Calculated properties

r2SCAN+rVV10 gives Cs3RhI6 (C2/m) an E_form of -1.15 eV atom⁻¹.